Computed values

Σ17 (530)/[001] symmetric tilt GB in a bcc Nb bicrystal; DFT-r2SCAN (remark: may depend on the cell's size); radius of the largest empty sphere, measured to the nearest atom center 2.08 Å
Ru(0001), with a quarter layer of O in hcp hollows (2×2), after adsorbing 7.9 F per nm², removal of one surface atom as RuO2F2(g), 1.01 nm² cell; rev-vdW-DF2//r2SCAN+rVV10 (remark: not checked against measurements; an upper bound); ΔE_removal at the most favorable site found, with any ligands drawn from the surface 7.29 eV
coherently strained Mo on Fe(100); DFT-PBEsol (remark: the same calculation in r2SCAN+rVV10 missed its lab check on wetting; a layer relaxed to another structure in this method); ΔE per atom for adding monolayer 2 from unstrained bulk metal 0.38 eV; ΔE per atom for adding monolayer 3 from unstrained bulk metal 0.43 eV
AlMe2Cl adsorbed on Si(111), with one CH3 on each top Si atom, associative (non-dissociative) adsorption at 0.87 nm⁻²; ωB97M-V//r2SCAN+rVV10 (remark: not checked against measurements); adsorption energy relative to half a free dimethylaluminum chloride molecule, [AlMe2Cl]2 0.16 eV
wolfram (Im-3m), [001](100) slip; DFT-r2SCAN; modulus of the Burgers vector for this slip 3.169 Å
freestanding (010)-oriented HfO2 thin film 6 cation layers thick, cut from the ferroelectric orthorhombic Pca2_1 phase, polar c axis, coverage of 1 HCl per 26 Å² on each face; r2SCAN+rVV10 (remark: not checked against measurements); mean cation Bader charge Q_B in cation layer 1 from the surface, averaged over the upper and lower faces 2.60 e; mean cation Bader charge Q_B in cation layer 2 from the surface, averaged over the upper and lower faces 2.65 e; mean cation Bader charge Q_B in cation layer 3 from the surface, averaged over the upper and lower faces 2.66 e
the reaction Ni(cyclo[CCHCHCHCH])* → Ni* + cyclo[CCHCHCHCH]* on Ni/Si-terminated NiSi(111); RPBE//rev-vdW-DF2 (remark: this method puts whole depositions too far uphill); reaction energy for separately adsorbed reactants and products 0.15 eV
fluorine substituting for oxygen in amorphous InGaZnO4 with a low density of 5.24 g/cm³, average over sites; HISS (remark: a learned potential made the glass; not checked against measurements; some of its traps are shallow in r2SCAN, and may ionise in a larger cell); (+/-) defect level below the bottom of the conduction band -0.21 eV